Simulation summary

Task: estimate the harmonic transition-state theory on optB88-vdW//rev-vdW-DF2 result for adsorbed SiH3CH3 splitting into adsorbed CH3 and SiH3 on Ni/Si-terminated NiSi(111) predosed with 0.6 iPr-dad per nm² (1.54 nm² cell, iPr-dad: 1,4-diisopropyl-1,4-diazabutadiene) (remark: the same calculation in rev-vdW-DF2 missed its lab check on clean surfaces' barriers; a lower path, on which other bonds change too, may exist).
Answer: log10 of the backward rate constant in s⁻¹ (300 °C, per site at unit coverages) -13.5 and log10 of the reaction probability per collision from the gas (300 °C, if the layer doesn't block it) -14.7

Q: What does harmonic transition-state theory on RPBE//rev-vdW-DF2 give for the reaction Ir(C2H4)2(Cp)* + O* → Ir(cyclo[CCHCHCHCH])(C2H4)2* + OH* on Ir(100) (remark: an adsorbate's ring lies on the surface, and has nearly left its metal; DFT didn't follow the whole path)?
A: The log10 of the backward rate constant in s⁻¹ (300 °C, per site at unit coverages) is -12.0.

Q: What does harmonic transition-state theory on r2SCAN+rVV10//rev-vdW-DF2 give for HF(a) + O(a) → OH(a) + F(a) on Rh(100) (remark: the same calculation in rev-vdW-DF2 missed its lab check on barriers; a lower minimum than the products' lies just after the saddle; the saddle is mainly another motion than the bond's breaking)?
A: The log10 of the backward rate constant in s⁻¹ (300 °C, per site at unit coverages) is 8.2.

Task: estimate the harmonic transition-state theory on rev-vdW-DF2 result for AlH(CH3)2Cl* + Cu* ⟶ Al(CH3)2Cl* + CuH* on the mixed Al-Cu termination of the θ phase of CuAl2, (101) face (remark: this method missed its lab check on barriers; the saddle has no imaginary mode on a rigid slab).
Answer: log10 of the backward rate constant in s⁻¹ (300 °C, per site at unit coverages) 9.2